Computed values

an isolated slab with 6 metal-atom layers built from bulk P42/nmc HfO2 in the (101) orientation (indexed using lattice parameters 3.6, 3.6 and 5.2 Å, nothing adsorbed, 1 Ba-for-Hf substitution(s) with 1 O vacancy per 45 Å² cell, dopants at the film center) was studied in r2SCAN+rVV10 (remark: not checked against measurements; includes the doped film's leaving its phase; the k-mesh can miss a band edge), where its ionisation energy on the higher-vacuum-level side equals 6.52 eV, its depth of the valence band maximum below the lower of the two surface vacuum levels equals 6.40 eV, its electron affinity (EA) at the higher-vacuum-level face equals 2.27 eV, its EEA on the low-vacuum-level side of the slab equals 2.16 eV and its calculated band gap (counting any surface states) equals 4.25 eV.